{"formula": "RhO(acac) adsorbed on Rh(100)", "case": "acac: acetylacetonate", "xc": "optB88-vdW//rev-vdW-DF2", "remark": "the same calculation in rev-vdW-DF2 missed its lab check", "formation energy w.r.t. Rh(s) + CH₄(g) + H₂O(g) + H₂(g) [eV]": 4.35}
{"formula": "IrF on N-precovered Ir(111) (3.9 N/nm²)", "case": "1.03 nm² cell", "xc": "optB88-vdW//rev-vdW-DF2", "remark": "the same calculation in rev-vdW-DF2 missed its lab check on clean surfaces", "formation energy referenced to solid Ir and gas-phase HF and H₂ [eV]": 1.20, "adsorption energy relative to that on the clean surface (positive = destabilized) [eV]": 0.62}
{"formula": "C on Si's site near the interface of SiO2 on the polar faces of 4H-SiC (model 3)", "case": "4.1 Å into the amorphous SiO2 from interface 1, the Si face, (0001), of 4H-SiC against SiO2, at a site bonded to 4 O, Fermi level at the VBM of 4H-SiC, against graphite and Si", "xc": "HISS", "remark": "one site in one model; includes a wider rearrangement of the stack; not checked against measurements", "formation energy, charge state 0 [eV]": 6.00}
{"formula": "SiH₃ on F-precovered Mo(321) (10.8 F/nm²)", "case": "1.11 nm² cell", "xc": "RPBE//rev-vdW-DF2", "remark": "the same calculation in rev-vdW-DF2 missed its lab check on clean surfaces; the layer rearranges into a higher form than its reference, and a lower one may exist", "E_form using SiH₄ gas and H₂ gas as references [eV]": 0.04, "adsorption energy relative to that on the clean surface (positive = destabilized) [eV]": 1.93}
{"formula": "oxygen interstitial in melt-quenched amorphous InGaZnO₄ (270 K/ps)", "case": "at a site where it rests at charge 0 as a peroxide ion, with O bonded to Ga at 1.98 Å, Ga at 2.12 Å, and O bonded to In at 2.09 Å, In at 2.22 Å, Fermi level at the conduction band minimum, against ½O2", "xc": "DD-PBE0", "remark": "a learned potential made the glass; not checked against measurements, and a related check on crystals missed; one site in one model; includes a lasting rearrangement of the glass", "formation energy of the defect in the -2 charge state [eV]": -2.58}
{"formula": "Al(CH3CH(CH2)CH3)(Me-amd) adsorbed on Al/Cu-terminated θ-CuAl2(101)", "case": "Me-amd: N,N'-dimethylacetamidinate", "xc": "r²SCAN+rVV10//rev-vdW-DF2", "remark": "the same calculation in rev-vdW-DF2 missed its lab check", "formation energy w.r.t. Al(s) + CH₄(g) + NH₃(g) + H₂(g) [eV]": 5.17}
{"formula": "H interstitial near the Ge(001) interface with SiO₂", "case": "4.2 Å into the Ge from interface 2, bonded to 2 Ge at charge +1, bonded to 1 Ge at charge -1, Fermi level at the VBM of Ge, against H2 molecules", "xc": "r2SCAN", "remark": "one site in one model; its depth differs with its charge; not checked against measurements", "formation energy, charge state +1 [eV]": 1.15, "formation energy, charge state -1 [eV]": 1.51}
{"formula": "near-interface Sn_In in an a-Al₂O₃/a-In₃GaZn₂O₈ stack", "case": "6.6 Å into the amorphous In3GaZn2O8 from interface 1, at a site bonded to 6 O, Fermi level at the VBM of amorphous In3GaZn2O8, against grey Sn and tetragonal In", "xc": "HISS", "remark": "one site in one model; a hybrid's energy for a metal is a doubtful reference; not checked against measurements", "formation energy, charge state +1 [eV]": -3.01}
{"formula": "CH₃CHOH on O-precovered Ru(0001) (9.8 O/nm²)", "case": "1.02 nm² cell", "xc": "rev-vdW-DF2", "remark": "this method missed its lab check on clean surfaces", "formation energy relative to CH₄(g), H₂O(g) and H₂(g) [eV]": 1.48, "adsorption energy relative to that on the clean surface (positive = destabilized) [eV]": 0.26}
{"formula": "atomic H on the (111) facet of NiSi terminated by both Ni and Si, precovered with 5.2 CH₃ per square nanometre", "case": "1.16 nm² cell", "xc": "optB88-vdW//rev-vdW-DF2", "remark": "the same calculation in rev-vdW-DF2 missed its lab check on clean surfaces", "energy of formation from H₂(g) [eV]": 0.08, "adsorption energy relative to that on the clean surface (positive = destabilized) [eV]": 0.69}
{"formula": "near-interface V_Ga for Si₃N₄ on polar-face Al₀.₂₅Ga₀.₇₅N", "case": "3.2 Å into the Al0.25Ga0.75N from interface 1, the metal face, (0001), of Al0.25Ga0.75N against Si3N4, at a site bonded to 4 N, Fermi level at the VBM of Al0.25Ga0.75N, against α-Ga", "xc": "r2SCAN", "remark": "one site in one model; the defect moves or rebonds away from this site; not checked against measurements", "formation energy, charge state +3 [eV]": 6.25}
{"formula": "atomic H adsorbed on Co/Si-terminated CoSi(100) precovered with 1.3 iPr-amd per nm²", "case": "1.56 nm² cell, iPr-amd: N,N'-diisopropylacetamidinate", "xc": "rev-vdW-DF2", "remark": "this method missed its lab check on clean surfaces", "energy of formation from H₂(g) [eV]": -0.25}
{"formula": "atomic C adsorbed on Al-terminated γ-TiAl(110) precovered with 17.5 Al per nm²", "case": "1.37 nm² cell", "xc": "optB88-vdW//rev-vdW-DF2", "remark": "the same calculation in rev-vdW-DF2 missed its lab check on clean surfaces", "E_form using CH₄ gas and H₂ gas as references [eV]": 2.00, "adsorption energy relative to that on the clean surface (positive = destabilized) [eV]": 0.82}
{"formula": "an O vacancy near the interface of orthorhombic HfO2(100) on amorphous Al2O3", "case": "0.1 Å into the amorphous Al2O3 from interface 2, at a site bonded to 2 Al + 2 Hf, Fermi level at the VBM of orthorhombic HfO2, against O2 molecules", "xc": "r2SCAN", "remark": "one site in one model; not checked against measurements", "formation energy, charge state +1 [eV]": 2.67, "formation energy, charge state 0 [eV]": 6.06, "formation energy, charge state -1 [eV]": 10.56, "formation energy, charge state -2 [eV]": 15.26}
{"formula": "near-interface In_Hf in an a-HfO₂/a-InGaZn₄O₇ stack", "case": "2.0 Å into the amorphous HfO2 from interface 2, at a site bonded to 8 O, Fermi level at the VBM of amorphous InGaZn4O7, against tetragonal In and hcp Hf", "xc": "r2SCAN", "remark": "one site in one model; includes a wider rearrangement of the stack; not converged with the cell's size; not checked against measurements", "formation energy, charge state 0 [eV]": 7.40}
{"formula": "PF adsorbed on the Al-terminated Ni₂Al₃(10-11) surface", "xc": "r²SCAN+rVV10//rev-vdW-DF2", "remark": "the same calculation in rev-vdW-DF2 missed its lab check", "formation energy relative to HF(g), PH₃(g) and H₂(g) [eV]": -1.95}
{"formula": "As_Ga near the pseudomorphic In₀.₅Ga₀.₅As/InP(001) heterointerface", "case": "2.3 Å into the In0.5Ga0.5As from interface 1, at a site bonded to 4 As, Fermi level at the VBM of In0.5Ga0.5As, against grey As and α-Ga", "xc": "HISS", "remark": "one site in one model; a hybrid's energy for a metal is a doubtful reference; not checked against measurements", "formation energy, charge state +2 [eV]": 1.56, "formation energy, charge state +1 [eV]": 1.87, "formation energy, charge state 0 [eV]": 2.51}
{"formula": "CCC adsorbed on Co/Si-terminated CoSi2(110)", "xc": "optB88-vdW//rev-vdW-DF2", "remark": "the same calculation in rev-vdW-DF2 missed its lab check", "E_form using CH₄ gas and H₂ gas as references [eV]": 5.49}
{"formula": "SiH₂Cl adsorbed on (112)-oriented, Si-terminated tetragonal WSi₂ after prior adsorption of 16.9 F atoms/nm²", "case": "1.24 nm² cell", "xc": "rev-vdW-DF2", "remark": "this method missed its lab check on clean surfaces; the surface itself rearranges; the layer rearranges into a lower form than its reference; the layer has a lower arrangement that the search missed; may include a further rebuilding of the surface", "formation energy relative to SiH₄(g), HCl(g) and H₂(g) [eV]": -0.37, "adsorption energy relative to that on the clean surface (positive = destabilized) [eV]": 1.32}
{"formula": "adsorbed SiHI₂ on Si–Ti-terminated C54-TiSi₂(131) (lattice constants ordered a < b < c)", "xc": "rev-vdW-DF2", "remark": "this method missed its lab check; some starts fell apart, so it may be short-lived", "formation energy relative to HI(g), SiH₄(g) and H₂(g) [eV]": -3.91}
{"formula": "adsorbed H atom on the Al-terminated RuAl(100) surface precovered with 5.6 I atoms/nm²", "case": "1.07 nm² cell", "xc": "RPBE//rev-vdW-DF2", "remark": "the same calculation in rev-vdW-DF2 missed its lab check on clean surfaces", "energy of formation from H₂(g) [eV]": -0.04, "adsorption energy relative to that on the clean surface (positive = destabilized) [eV]": 0.12}
{"formula": "near-interface Ga vacancy, Al₂O₃ on As-terminated (001) In₀.₅Ga₀.₅As", "case": "2.4 Å into the In0.5Ga0.5As from interface 1, the upper As-terminated (001) face of In0.5Ga0.5As against Al2O3, at a site bonded to 4 As, Fermi level at the VBM of In0.5Ga0.5As, against α-Ga", "xc": "HISS", "remark": "one site in one model; includes a wider rearrangement of the stack; not converged with the cell's size; a hybrid's energy for a metal is a doubtful reference; not checked against measurements", "formation energy, charge state -1 [eV]": 2.32, "formation energy, charge state -3 [eV]": 4.20}
{"formula": "interstitial H atom close to the interface of amorphous SiO₂ with single-layer MoS₂", "case": "0.4 Å into the monolayer MoS2 from interface 1, bonded to 1 O at charge +1, bonded to 1 H at charge -1, Fermi level at the VBM of monolayer MoS2, against H2 molecules", "xc": "HISS", "remark": "one site in one model; the defect moves or rebonds away from this site; its depth differs with its charge; not checked against measurements", "formation energy, charge state -1 [eV]": 3.37}
{"formula": "near-interface Zn_Hf in an a-HfO₂/a-InGa₃Zn₂O₈ stack", "case": "2.5 Å into the amorphous HfO2 from interface 2, at a site bonded to 6 O, Fermi level at the VBM of amorphous InGa3Zn2O8, against hcp Zn and hcp Hf", "xc": "HISS", "remark": "one site in one model; not converged with the cell's size; a hybrid's energy for a metal is a doubtful reference; not checked against measurements", "formation energy, charge state -1 [eV]": 11.22}